First-principles data

With r2SCAN, we obtain for Ti3GeO8 (P2/m) an atomic volume of 10.1 Å³/atom.
Calculations on alpha-boron oxide (P3_121) with r2SCAN yield a shear modulus G of 50 GPa and a modulus of elasticity in tension of 113 GPa. When B2O3 (amorphous) is measured, the shear modulus is 7 GPa and the Young's modulus is 17 GPa.
Calculations on Ag2BeSiTe4 (I-4) (carriers: electrons) with HSE06 yield a minimum eigenvalue of the electron effective mass tensor at the HSE06 level of 0.33 m_0, a HSE06 conduction-band effective mass in the heavy-mass direction of 0.41 m_0, an assured DOS mass m_d* for electrons from HSE06 of 0.58 m_0, a HSE06 conduction-band complexity factor of 2.1, an assured electron complexity factor (HSE06) of 2.1 and a smallest HSE06-calculated vertical energy difference between the electron band and the next band near the CB edge of 0.30 eV.
Calculations on Sc2Ir2Al (Immm) with r2SCAN yield a volumetric mass density of 9.41 g/cc, an energy relative to competing phases of 54 meV per atom, a cohesive energy E_c of 6.21 eV/atom and a D(E_F) of 0.40 per eV per atom.
With r2SCAN+rVV10, we obtain for zinc-blende cadmium telluride a volumetric mass density of 5.75 g/cc and a cohesive energy E_c of 2.43 eV/atom. Measurements on CdTe (F-43m) find a density of 5.86 g/cm³ (300 K) and a cohesive energy of 99 kcal/mol, or 2.15 eV per atom.
With r2SCAN, we obtain for SrLaAl4 (R-3m) a magnetization M of 0.00 Bohr magnetons per atom.
With r2SCAN, we obtain for Zn17W18TcN36 (Cm) a shear modulus G of 121 GPa and a modulus of elasticity in tension of 319 GPa.
Calculations on CaLa2Te4 (I-42d) with the study of doping limits (r2SCAN+rVV10, against HSE06's band edges) yield an n-type dopability limit below the conduction-band minimum (CBM) of -0.18 eV, an E_F − E_V at the p-type doping limit of 1.06 eV and a min(n-type doping limit below CBM, p-type doping limit above VBM) of -0.18 eV.
Calculations on Hg2ZnO3 (Cmc2_1) with r2SCAN yield a shear modulus G of 9 GPa and a modulus of elasticity in tension of 26 GPa.
Calculations on the (010) face of BaAu5Sn2 (Immm) (slab: large) with r2SCAN yield an energy of adsorption of COOH (r²SCAN meta-GGA) of -0.76 eV, an energy of adsorption of HCOO (r²SCAN meta-GGA) of -1.41 eV and a ΔE_ad(COOH) − ΔE_ad(HCOO) from DFT with r²SCAN of 0.65 eV.
Calculations on Hf7WO16 (P1) with r2SCAN0 yield a volumetric mass density of 10.33 g/cc and an energy relative to competing phases of 28 meV per atom.
With r2SCAN+rVV10, we obtain for the (100) surface of CuGaO2 (Pna21) an electron affinity (semilocal DFT) of 4.59 eV and an ionization energy (IE) calculated with a semilocal XC functional of 5.03 eV.